{"formula": "RhCl(PF3)2(a) → RhCl(PF3)(a) + PF3(a) on Rh(111) precovered with 7.6 × 10¹⁴ CO/cm²", "case": "surface cell area 1.57 nm²", "xc": "harmonic transition-state theory on r2SCAN+rVV10//rev-vdW-DF2", "remark": "the same calculation in rev-vdW-DF2 missed its lab check on clean surfaces' barriers; the barrier may be too high, as the path starts above the reactants' lowest state; an earlier saddle may be higher; the slab's lower magnetic state isn't used; may be too fast, as any rise to the separated fragments isn't counted", "log10 of the forward rate constant in s⁻¹ (200 °C)": 9.1, "log10 of the forward rate constant in s⁻¹ (300 °C)": 9.7, "log10 of the forward rate constant in s⁻¹ (400 °C)": 10.1, "log10 of the reaction probability per collision from the gas (300 °C, if the layer doesn't block it)": 0.0}
{"formula": "reaction ScCl3* + SiCl3* → ScCl2* + SiCl4* on Sc/Si-terminated ScSi(010) (axes c < a < b)", "xc": "harmonic transition-state theory on RPBE//rev-vdW-DF2", "remark": "only an estimate, as no saddle converged; a reactant or product has no intact minimum; further bonds break past the saddle", "log10 of the forward rate constant in s⁻¹ (200 °C, per site at unit coverages)": -27.1, "log10 of the forward rate constant in s⁻¹ (300 °C, per site at unit coverages)": -19.8, "log10 of the forward rate constant in s⁻¹ (400 °C, per site at unit coverages)": -14.7}
{"formula": "CH3CH2OH* → CH3CH2O* + H* on acac-precovered Ru(0001) (2.5 acac/nm²)", "case": "1.59 nm² cell, acac: acetylacetonate", "xc": "harmonic transition-state theory on optB88-vdW//rev-vdW-DF2", "remark": "the same calculation in rev-vdW-DF2 missed its lab check on clean surfaces' barriers; the barrier may be too high, as the path starts above the reactants' lowest state", "log10 of the forward rate constant in s⁻¹ (200 °C)": 5.1, "log10 of the forward rate constant in s⁻¹ (300 °C)": 6.6, "log10 of the forward rate constant in s⁻¹ (400 °C)": 7.7}
{"formula": "reaction Al(N(CH3)2)3* → Al(N(CH3)2)2* + N(CH3)2* on Al/Ni-terminated NiAl(110) precovered with 3.0 (Cp) per nm²", "case": "surface cell area 1.64 nm²", "xc": "harmonic transition-state theory on r2SCAN+rVV10//rev-vdW-DF2", "remark": "the same calculation in rev-vdW-DF2 missed its lab check on clean surfaces' barriers; the layer rearranges into a higher form than its reference, and a lower one may exist; may be too fast, as any rise to the separated fragments isn't counted", "log10 of the forward rate constant in s⁻¹ (200 °C)": -6.7, "log10 of the forward rate constant in s⁻¹ (300 °C)": -3.9, "log10 of the forward rate constant in s⁻¹ (400 °C)": -1.8, "log10 of the reaction probability per collision from the gas (300 °C, if the layer doesn't block it)": -13.7}
{"formula": "C2H5* → C2H4* + H* on η2-CuAl(001) (Al/Cu-terminated, axis convention b < c < a)", "xc": "harmonic transition-state theory on RPBE//rev-vdW-DF2", "log10 of the forward rate constant in s⁻¹ (200 °C)": -2.2, "log10 of the forward rate constant in s⁻¹ (300 °C)": 0.2, "log10 of the forward rate constant in s⁻¹ (400 °C)": 2.0, "log10 of the backward rate constant in s⁻¹ (300 °C, per site at unit coverages)": 2.6}
{"formula": "reaction Ru(C6H6)(chd)* → Ru(cyclo[CCHCHCHCHCH])(chd)* + H* on Al-terminated RuAl(100) precovered with 14.9 Al per nm²", "case": "1.61 nm² cell, chd: 1,3-cyclohexadiene", "xc": "harmonic transition-state theory on r2SCAN+rVV10//rev-vdW-DF2", "remark": "the same calculation in rev-vdW-DF2 missed its lab check on clean surfaces' barriers; the layer is metastable; may be too fast, as any rise to the separated fragments isn't counted", "log10 of the forward rate constant in s⁻¹ (200 °C)": 2.4, "log10 of the forward rate constant in s⁻¹ (300 °C)": 4.1, "log10 of the forward rate constant in s⁻¹ (400 °C)": 5.3, "log10 of the reaction probability per collision from the gas (300 °C)": -6.3}
{"formula": "decomposition of surface-bound MoO2Cl2 to surface-bound MoO2Cl and Cl on Mo(321) already carrying 7.2 Cl adatoms per nm²", "case": "surface cell area 1.11 nm²", "xc": "harmonic transition-state theory on rev-vdW-DF2", "remark": "this method missed its lab check on clean surfaces' barriers; the layer rearranges into a higher form than its reference, and a lower one may exist; the saddle is mainly another motion than the bond's breaking; may be too fast, as any rise to the separated fragments isn't counted", "log10 of the forward rate constant in s⁻¹ (200 °C)": 7.4, "log10 of the forward rate constant in s⁻¹ (300 °C)": 8.4, "log10 of the forward rate constant in s⁻¹ (400 °C)": 9.1, "log10 of the reaction probability per collision from the gas (300 °C, if the layer doesn't block it)": 0.0}
{"formula": "reaction AlH(N(CH3)3)* → Al(N(CH3)3)* + H* on Al/Cu-terminated θ-CuAl2(101)", "xc": "harmonic transition-state theory on optB88-vdW//rev-vdW-DF2", "remark": "the same calculation in rev-vdW-DF2 missed its lab check on barriers", "log10 of the forward rate constant in s⁻¹ (200 °C)": 10.2, "log10 of the forward rate constant in s⁻¹ (300 °C)": 10.7, "log10 of the forward rate constant in s⁻¹ (400 °C)": 11.1, "log10 of the backward rate constant in s⁻¹ (300 °C, per site at unit coverages)": 9.1}
{"formula": "the reaction Ir(MeCp)(chd)* → Ir(MeCp)* + chd* on Ir(111) precovered with 5.6 CO per nm²", "case": "1.61 nm² cell, chd: 1,3-cyclohexadiene", "xc": "harmonic transition-state theory on optB88-vdW//rev-vdW-DF2", "remark": "the same calculation in rev-vdW-DF2 missed its lab check on clean surfaces' barriers; includes a transfer of charge that depends on the cell, and is probably overstated; DFT didn't follow the whole path; may be too fast, as any rise to the separated fragments isn't counted", "log10 of the forward rate constant in s⁻¹ (200 °C)": 3.7, "log10 of the forward rate constant in s⁻¹ (300 °C)": 5.2, "log10 of the forward rate constant in s⁻¹ (400 °C)": 6.2}
{"formula": "MoCl5* + Si* → MoCl4* + SiCl* at the Si-terminated (110) facet of Mo3Si with 8.9 Si per nm² already preadsorbed", "case": "surface cell area 1.35 nm²", "xc": "harmonic transition-state theory on r2SCAN+rVV10//rev-vdW-DF2", "remark": "the same calculation in rev-vdW-DF2 missed its lab check on clean surfaces' barriers; it may split as it lands; may be too fast, as any rise to the separated fragments isn't counted", "log10 of the forward rate constant in s⁻¹ (200 °C, per site at unit coverages)": 3.4, "log10 of the forward rate constant in s⁻¹ (300 °C, per site at unit coverages)": 5.1, "log10 of the forward rate constant in s⁻¹ (400 °C, per site at unit coverages)": 6.3}
{"formula": "the reaction Al(CH3O)(CH3)* → Al(CH3O)* + CH3* on Al-terminated D023-ZrAl3(110)", "xc": "harmonic transition-state theory on r2SCAN+rVV10//rev-vdW-DF2", "remark": "the same calculation in rev-vdW-DF2 missed its lab check on barriers", "log10 of the forward rate constant in s⁻¹ (200 °C)": 3.0, "log10 of the forward rate constant in s⁻¹ (300 °C)": 4.8, "log10 of the forward rate constant in s⁻¹ (400 °C)": 6.0, "log10 of the backward rate constant in s⁻¹ (300 °C, per site at unit coverages)": 11.9}
{"formula": "reaction (Cp)* → cyclo[CCHCHCHCH]* + H* on Si-terminated HfSi(210) (axes b < c < a)", "xc": "harmonic transition-state theory on RPBE//rev-vdW-DF2", "log10 of the forward rate constant in s⁻¹ (200 °C)": -3.5, "log10 of the forward rate constant in s⁻¹ (300 °C)": -0.7, "log10 of the forward rate constant in s⁻¹ (400 °C)": 1.3, "log10 of the backward rate constant in s⁻¹ (300 °C, per site at unit coverages)": 2.0}
{"formula": "SiBr3CH3* dissociation to SiBr2CH3* and Br* on Mo/Si-terminated t-MoSi2(110)", "xc": "harmonic transition-state theory on RPBE//rev-vdW-DF2", "remark": "further bonds break past the saddle", "log10 of the forward rate constant in s⁻¹ (200 °C)": 8.6, "log10 of the forward rate constant in s⁻¹ (300 °C)": 9.3, "log10 of the forward rate constant in s⁻¹ (400 °C)": 9.8, "log10 of the backward rate constant in s⁻¹ (300 °C, per site at unit coverages)": 4.2, "log10 of the reaction probability per collision from the gas (300 °C)": -2.0}
{"formula": "Si2H6* → SiH3SiH2* + H* on Si-precovered Co/Si-terminated CoSi(100) (13.7 Si/nm²)", "case": "surface cell area 1.17 nm²", "xc": "harmonic transition-state theory on optB88-vdW//rev-vdW-DF2", "remark": "the same calculation in rev-vdW-DF2 missed its lab check on clean surfaces' barriers", "log10 of the forward rate constant in s⁻¹ (200 °C)": 6.4, "log10 of the forward rate constant in s⁻¹ (300 °C)": 7.4, "log10 of the forward rate constant in s⁻¹ (400 °C)": 8.0, "log10 of the backward rate constant in s⁻¹ (300 °C, per site at unit coverages)": -1.3, "log10 of the reaction probability per collision from the gas (300 °C)": -3.7}
{"formula": "I-transfer step SiI2N(C(CH3)(NCH(CH3)2))(CH(CH3)2)* → SiIN(C(CH3)(NCH(CH3)2))(CH(CH3)2)* + I* on the Ni/Si-terminated NiSi(010) surface (axes b < a < c)", "xc": "harmonic transition-state theory on r2SCAN+rVV10//rev-vdW-DF2", "remark": "the same calculation in rev-vdW-DF2 missed its lab check on barriers", "log10 of the forward rate constant in s⁻¹ (200 °C)": 12.0, "log10 of the forward rate constant in s⁻¹ (300 °C)": 12.2, "log10 of the forward rate constant in s⁻¹ (400 °C)": 12.3, "log10 of the backward rate constant in s⁻¹ (300 °C, per site at unit coverages)": 4.4}
{"formula": "dissociation of adsorbed PH2 into PH* and H* on Al-terminated Ni2Al3(10-11)", "xc": "harmonic transition-state theory on optB88-vdW//rev-vdW-DF2", "remark": "the same calculation in rev-vdW-DF2 missed its lab check on barriers", "log10 of the forward rate constant in s⁻¹ (200 °C)": 5.3, "log10 of the forward rate constant in s⁻¹ (300 °C)": 6.7, "log10 of the forward rate constant in s⁻¹ (400 °C)": 7.7, "log10 of the backward rate constant in s⁻¹ (300 °C, per site at unit coverages)": 2.3}
{"formula": "reaction Si2H6* + Cl* → SiH3SiH2* + HCl* on Si-terminated TaSi2(10-12) precovered with 9.2 Cl per nm²", "case": "surface cell area 1.53 nm²", "xc": "harmonic transition-state theory on RPBE//rev-vdW-DF2", "remark": "the surface itself rearranges; the layer rearranges into a lower form than its reference; it may split as it lands; the layer rearranges into a higher form than its reference, and a lower one may exist; an adsorbed state may be short-lived; the layer has a lower arrangement that the search missed; the barrier may be too high, as the path starts above the reactants' lowest state; may include a further rebuilding of the surface; the layer is metastable", "log10 of the forward rate constant in s⁻¹ (200 °C, per site at unit coverages)": -25.2, "log10 of the forward rate constant in s⁻¹ (300 °C, per site at unit coverages)": -18.8, "log10 of the forward rate constant in s⁻¹ (400 °C, per site at unit coverages)": -14.3}
{"formula": "H-transfer step from adsorbed CH2C(O)CHCHCHC to the Pt(111) surface, CH2C(O)CHCHCHC* → CH2C(O)CCHCHC* + H*", "xc": "harmonic transition-state theory on optB88-vdW//rev-vdW-DF2", "remark": "the same calculation in rev-vdW-DF2 missed its lab check on barriers", "log10 of the forward rate constant in s⁻¹ (200 °C)": 8.2, "log10 of the forward rate constant in s⁻¹ (300 °C)": 9.2, "log10 of the forward rate constant in s⁻¹ (400 °C)": 10.0, "log10 of the backward rate constant in s⁻¹ (300 °C, per site at unit coverages)": 9.2}